LiSn3 (Pm-3m) / linear response in PBEsol / electron-phonon coupling constant λ: 1.04
CsSrAs (P$\bar{6}$2m) / r²SCAN+rVV10 / magnetic moment: 0.00 Bohr magnetons per atom
CsCd$_5$Tl$_4$ (P6mm) / r²SCAN / volume: 31.7 Å³/atom
LiBF4 (C2221) / r²SCAN / density ρ: 2.00 g/cm³ / E$_{coh}$ per atom: 5.05 eV atom⁻¹ [observed: LiBF4 (orthorhombic): density = 1.967 g/cm³]
BaHg$_2$CdZn (P4/nmm) / r²SCAN / hyperbolic bandwidth: 0.00 eV / C*: 1 / CIE 1976 lightness (L*): 80 / a* (+ red, − green): -1 / yellowness (b*): 0.00 / lowest of the three principal plasma energies: 4.07 eV
GaAlF$_6$ (Imma) / r²SCAN+rVV10 / lowest Γ-point optical vibrational wavenumber: 135 1/cm / top of the phonon spectrum at Γ with the LO–TO correction applied: 734 1/cm
ScO(OH)·H2O (P21) / r²SCAN+D4 / calculated energy gap: 5.07 eV
CsMoO2(AsO4) (Fddd) / PBE0 / formation energy per atom: -1.76 eV atom⁻¹